BEEF-vdW gives the (100) surface of Sc2Cu2In (space group P4/mbm) (14.3 Å film) a D(E) averaged from about 0.2 eV below to about 0.2 eV above EF of 0.913 states/eV per atom.
r2SCAN+SOC gives La3Pd2CuAl3 (space group No. 189) a D(E) averaged from about 0.2 eV below to about 0.2 eV above EF of 0.539 states/eV per atom.
optB86b-vdW gives LaPtAuSi2 (space group No. 129) a D(E) averaged from about 0.2 eV below to about 0.2 eV above EF of 0.323 states/eV per atom.
HSE12 gives the (11-20) surface plane of SrMgCu2Ga2 (space group No. 164) (8.5 Å film) a D(E) averaged from about 0.2 eV below to about 0.2 eV above EF of 0.324 states/eV per atom.
SOGGA gives Ta2Mo5 (space group No. 139) a D(E) averaged from about 0.2 eV below to about 0.2 eV above EF of 0.502 states/eV per atom.
r2SCAN+rVV10 gives the (11-20) surface of LaZnSi (space group P63/mmc) (4.2 Å film) a D(E) averaged from about 0.2 eV below to about 0.2 eV above EF of 0.987 states/eV per atom.
r2SCAN gives the (100) surface plane of Ru2CuAl6 (space group No. 12) (12.5 Å film) a D(E) averaged from about 0.2 eV below to about 0.2 eV above EF of 0.360 states/eV per atom.
BEEF-vdW gives SmNi2B2C (space group No. 139) a D(E) averaged from about 0.2 eV below to about 0.2 eV above EF of 1.261 states/eV per atom, a spin polarization ratio near the Fermi energy of 73.31 % and a largest on-site spin moment of 5.294 Bohr magnetons.
HISS gives a (110) thin film of MgSc2Ir (about 9 Å thick (on the ordered crystal's own axes), with Rh for the outermost Ir) a D(E) averaged from about 0.2 eV below to about 0.2 eV above EF of 0.707 states/eV per atom.
r2SCAN gives La3Mn2N5 (space group No. 71) (remark: not the ground state) a D(E) averaged from about 0.2 eV below to about 0.2 eV above EF of 0.550 states/eV per atom, a spin polarization ratio near the Fermi energy of 54.17 % and a largest on-site spin moment of 2.865 Bohr magnetons.
r2SCAN+rVV10 gives Ta2VSi2 (space group No. 127) a D(E) averaged from about 0.2 eV below to about 0.2 eV above EF of 0.640 states/eV per atom.
r2SCAN+rVV10 predicts that the (110) surface plane of Pt5Pd3 (space group No. 123) (3.9 Å film) (remark: doubtful) has a D(E) averaged from about 0.2 eV below to about 0.2 eV above EF of 1.714 states/eV per atom.
PBEsol predicts that the (11-20) surface plane of Hf3NbC2Si2 (space group No. 156) (4.8 Å film) has a D(E) averaged from about 0.2 eV below to about 0.2 eV above EF of 0.725 states/eV per atom.
r2SCAN predicts that the (110) surface of RuPt (space group P4/mmm) (5.7 Å film) has a D(E) averaged from about 0.2 eV below to about 0.2 eV above EF of 1.308 states/eV per atom.
r2SCAN predicts that NbWSi2C4 (space group No. 156) has a D(E) averaged from about 0.2 eV below to about 0.2 eV above EF of 0.325 states/eV per atom.
LDA gives ZrCoCu2 (space group No. 139) a D(E) averaged from about 0.2 eV below to about 0.2 eV above EF of 0.346 states/eV per atom and an average vF of 4.560 10⁵ m/s.
PBEsol predicts that the (11-20) surface plane of IrB3 (space group No. 187) (4.4 Å film) has a D(E) averaged from about 0.2 eV below to about 0.2 eV above EF of 0.433 states/eV per atom.
PBEsol predicts that the (100) surface plane of HfZrMo (space group No. 107) (8.4 Å film) has a D(E) averaged from about 0.2 eV below to about 0.2 eV above EF of 1.360 states/eV per atom.
HSE06 gives the (010) surface plane of Au2Al (space group No. 36) (13.3 Å film) a D(E) averaged from about 0.2 eV below to about 0.2 eV above EF of 0.229 states/eV per atom.
HSE06 predicts that the (10-10) surface of La3RuIn (space group P63/mmc) (19.5 Å film) has a D(E) averaged from about 0.2 eV below to about 0.2 eV above EF of 0.495 states/eV per atom.
r2SCAN predicts that the (11-20) surface plane of Sc2SbTe (space group No. 166) (8.2 Å film) has a D(E) averaged from about 0.2 eV below to about 0.2 eV above EF of 0.731 states/eV per atom.
PBEsol predicts that the (010) surface plane of YSc2Hf3N6 (space group No. 12) (14.4 Å film) has a D(E) averaged from about 0.2 eV below to about 0.2 eV above EF of 0.313 states/eV per atom.
r2SCAN predicts that the (100) surface plane of GdFe2B2 (space group No. 139) (5.4 Å film) has a D(E) averaged from about 0.2 eV below to about 0.2 eV above EF of 0.489 states/eV per atom, a spin polarization ratio near the Fermi energy of 7.22 % and a largest on-site spin moment of 7.004 Bohr magnetons.
PBEsol predicts that the (110) surface plane of Sc3Hf4Zr4 (space group No. 71) (7.7 Å film) has a D(E) averaged from about 0.2 eV below to about 0.2 eV above EF of 1.579 states/eV per atom.
r2SCAN+rVV10 gives the (010) surface plane of CoZnSn (space group No. 40) (8.1 Å film) a D(E) averaged from about 0.2 eV below to about 0.2 eV above EF of 0.485 states/eV per atom, a spin polarization ratio near the Fermi energy of -6.67 % and a largest on-site spin moment of 1.774 Bohr magnetons.
r2SCAN gives the (100) surface plane of HfNiGe2 (space group No. 31) (3.9 Å film) a D(E) averaged from about 0.2 eV below to about 0.2 eV above EF of 0.348 states/eV per atom.
r2SCAN predicts that the (100) surface plane of TaNb6 (space group No. 139) (8.2 Å film) has a D(E) averaged from about 0.2 eV below to about 0.2 eV above EF of 0.895 states/eV per atom.
r2SCAN+SOC predicts that the (100) surface plane of V5Mo7 (space group No. 12) (12.9 Å film) (remark: doubtful) has a D(E) averaged from about 0.2 eV below to about 0.2 eV above EF of 0.739 states/eV per atom.
r2SCAN predicts that Y2NiAs2 (space group No. 194) has a D(E) averaged from about 0.2 eV below to about 0.2 eV above EF of 0.244 states/eV per atom.
PBEsol predicts that the (110) surface of Zr4CoGa (space group P4/mcc) (9.2 Å film) has a D(E) averaged from about 0.2 eV below to about 0.2 eV above EF of 1.149 states/eV per atom.
LDA gives a (110) thin film of TiRu (about 9 Å thick, with Fe for the outermost Ti) a D(E) averaged from about 0.2 eV below to about 0.2 eV above EF of 0.882 states/eV per atom, a spin polarization ratio near the Fermi energy of -28.86 % and a largest on-site spin moment of 2.857 Bohr magnetons.
PBEsol+SOC gives the (0001) surface plane of Ir4Co (space group No. 166) (10.8 Å film) a D(E) averaged from about 0.2 eV below to about 0.2 eV above EF of 1.254 states/eV per atom, a largest on-site spin moment of 1.465 Bohr magnetons and a maximum on-site orbital magnetic moment (absolute value) of 0.095 Bohr magnetons.